Simulation summary

reaction of PtF6 gas with 3 CH3CH2OH gas to form solid platinum, 3 CH3CHO(g) and 6 HF(g) by RPBE//rev-vdW-DF2 (remark: this method missed its lab check, putting depositions too far uphill) => ΔE_el for the reaction -6.25 eV, reaction free energy at 200 °C with each gas at 1 bar -10.11 eV, reaction free energy at 300 °C with each gas at 1 bar -10.83 eV, reaction free energy at 400 °C with each gas at 1 bar -11.55 eV
the reaction MoOCl4(g) + 3 SiH3CH3(g) → MoSi2(s) + SiCl4(g) + CO(g) + 5 H2(g) + 2 CH4(g) by RPBE//rev-vdW-DF2 (remark: this method missed its lab check, putting depositions too far uphill) => ΔE_el for the reaction -1.72 eV, reaction free energy at 200 °C with each gas at 1 bar -4.52 eV, reaction free energy at 300 °C with each gas at 1 bar -5.03 eV, reaction free energy at 400 °C with each gas at 1 bar -5.55 eV
reaction Ni(CH2CHCH2)Cp(g) + 5/2 SiH2Cl2(g) → NiSi2(s) + CpH(g) + 1/2 SiCl2(g) + 3/2 C2H2(g) + H2(g) + 4 HCl(g) by r²SCAN+rVV10//rev-vdW-DF2 (remark: this method missed its lab check, putting depositions too far uphill) => ΔE_el for the reaction 5.99 eV, reaction free energy at 200 °C with each gas at 1 bar 2.78 eV, reaction free energy at 300 °C with each gas at 1 bar 2.18 eV, reaction free energy at 400 °C with each gas at 1 bar 1.58 eV
the reaction Ir(C2H4)2Cp(g) + 9/8 NH3(g) → Ir(s) + 7/8 CpH(g) + 7/4 C2H4(g) + 9/8 HCN(g) + 3/2 H2(g) by rev-vdW-DF2 (remark: this method missed its lab check, putting depositions too far uphill) => ΔE_el for the reaction 2.19 eV, reaction free energy at 200 °C with each gas at 1 bar -0.50 eV, reaction free energy at 300 °C with each gas at 1 bar -0.96 eV, reaction free energy at 400 °C with each gas at 1 bar -1.42 eV
the reaction 2 Ta(CH3)3Cl2(g) + 13/4 [AlH(CH3)2]2(g) → Ta2Al(s) + 3/2 Al(CH3)3(g) + 4 Al(CH3)2Cl(g) + 13/2 CH4(g) by RPBE//rev-vdW-DF2 (remark: this method missed its lab check, putting depositions too far uphill) => ΔE_el for the reaction -6.10 eV, reaction free energy at 200 °C with each gas at 1 bar -9.95 eV, reaction free energy at 300 °C with each gas at 1 bar -10.80 eV, reaction free energy at 400 °C with each gas at 1 bar -11.62 eV
reaction 1/2 [Cu(Me-amd)]2(g) + [Al(CH3)2Cl]2(g) → Cu(s) + Al(Me-amd)Cl2(g) + Al(CH3)3(g) + CH3(g), Me-amd: N,N'-dimethylacetamidinate by rev-vdW-DF2 (remark: this method missed its lab check, putting depositions too far uphill) => ΔE_el for the reaction 1.17 eV, reaction free energy at 200 °C with each gas at 1 bar -0.24 eV, reaction free energy at 300 °C with each gas at 1 bar -0.51 eV, reaction free energy at 400 °C with each gas at 1 bar -0.77 eV
reaction Ni2Al3(s) + Ni(EtCp)2(g) → 3 NiAl(s) + 19/2 C(s) + 9/2 CH4(g) by r²SCAN+rVV10//rev-vdW-DF2 (remark: this method missed its lab check, putting depositions too far uphill) => ΔE_el for the reaction -6.47 eV, reaction free energy at 200 °C with each gas at 1 bar -8.59 eV, reaction free energy at 300 °C with each gas at 1 bar -8.97 eV, reaction free energy at 400 °C with each gas at 1 bar -9.34 eV
reaction MoO2Cl2(g) + 5/3 BH3(g) → Mo(s) + 2/3 BCl3(g) + BH2OH(g) + H2O(g) by rev-vdW-DF2 (remark: this method missed its lab check, putting depositions too far uphill) => ΔE_el for the reaction -2.54 eV, reaction free energy at 200 °C with each gas at 1 bar -2.22 eV, reaction free energy at 300 °C with each gas at 1 bar -2.21 eV, reaction free energy at 400 °C with each gas at 1 bar -2.19 eV
reaction WCl5(g) + 5/2 HCHO(g) → W(s) + 5/2 CO(g) + 5 HCl(g) by optB88-vdW//rev-vdW-DF2 (remark: this method missed its lab check, putting depositions too far uphill) => ΔE_el for the reaction 1.99 eV, reaction free energy at 200 °C with each gas at 1 bar -0.93 eV, reaction free energy at 300 °C with each gas at 1 bar -1.44 eV, reaction free energy at 400 °C with each gas at 1 bar -1.97 eV
reaction Co(iPr-amd)2(g) + 2/3 Si3H8(g) → CoSi2(s) + 2 HiPr-amd(g) + 5/3 H2(g), HiPr-amd: N,N'-diisopropylacetamidine, iPr-amd: N,N'-diisopropylacetamidinate by optB88-vdW//rev-vdW-DF2 (remark: this method missed its lab check, putting depositions too far uphill) => ΔE_el for the reaction -3.23 eV, reaction free energy at 200 °C with each gas at 1 bar -4.31 eV, reaction free energy at 300 °C with each gas at 1 bar -4.55 eV, reaction free energy at 400 °C with each gas at 1 bar -4.79 eV
reaction Ni(iPr-dad)2(g) + 1/2 [Al(N(CH3)2)3]2(g) → NiAl(s) + 2 iPr-dad(g) + 3/2 HN(CH3)2(g) + 3/2 CH3NCH2(g), iPr-dad: 1,4-diisopropyl-1,4-diazabutadiene by rev-vdW-DF2 (remark: this method missed its lab check, putting depositions too far uphill) => ΔE_el for the reaction 2.99 eV, reaction free energy at 200 °C with each gas at 1 bar -0.38 eV, reaction free energy at 300 °C with each gas at 1 bar -1.03 eV, reaction free energy at 400 °C with each gas at 1 bar -1.67 eV
reaction Ni(EtCp)2(g) + 14 H2O2(g) → Ni(s) + 14 CO2(g) + 23 H2(g) by optB88-vdW//rev-vdW-DF2 (remark: this method missed its lab check, putting depositions too far uphill) => ΔE_el for the reaction -36.38 eV, reaction free energy at 200 °C with each gas at 1 bar -52.88 eV, reaction free energy at 300 °C with each gas at 1 bar -55.42 eV, reaction free energy at 400 °C with each gas at 1 bar -57.98 eV
the reaction 1/2 [ScBr3]2(g) + 4 SiCl4(g) + 7/2 H2(g) → ScSi(s) + 3 SiBrCl3(g) + 7 HCl(g) by optB88-vdW//rev-vdW-DF2 (remark: this method missed its lab check, putting depositions too far uphill) => ΔE_el for the reaction 7.15 eV, reaction free energy at 200 °C with each gas at 1 bar 5.54 eV, reaction free energy at 300 °C with each gas at 1 bar 5.21 eV, reaction free energy at 400 °C with each gas at 1 bar 4.87 eV
reaction 6 HfN(s) + N2H4(g) → 2 Hf3N4(s) + 2 H2(g) by rev-vdW-DF2 (remark: not checked against measurements) => ΔE_el for the reaction -2.04 eV, reaction free energy at 200 °C with each gas at 1 bar -2.77 eV, reaction free energy at 300 °C with each gas at 1 bar -2.83 eV, reaction free energy at 400 °C with each gas at 1 bar -2.89 eV
reaction Cu(hfac)(vtms)(g) + 7/6 [AlH(CH3)2]3(g) → CuAl2(s) + Al(hfac)(CH3)2(g) + 1/2 Al(CH3)3(g) + vtms(g) + 7/2 CH4(g), hfac: hexafluoroacetylacetonate, vtms: vinyltrimethylsilane, SiC5H12 by optB88-vdW//rev-vdW-DF2 (remark: this method missed its lab check, putting depositions too far uphill) => ΔE_el for the reaction -2.89 eV, reaction free energy at 200 °C with each gas at 1 bar -4.99 eV, reaction free energy at 300 °C with each gas at 1 bar -5.45 eV, reaction free energy at 400 °C with each gas at 1 bar -5.90 eV
reaction ScCp3(g) + 3/2 [AlI3]2(g) + 6 H2(g) → Al3Sc(s) + 3 CpH(g) + 9 HI(g) by optB88-vdW//rev-vdW-DF2 (remark: this method missed its lab check, putting depositions too far uphill) => ΔE_el for the reaction 11.89 eV, reaction free energy at 200 °C with each gas at 1 bar 8.90 eV, reaction free energy at 300 °C with each gas at 1 bar 8.32 eV, reaction free energy at 400 °C with each gas at 1 bar 7.75 eV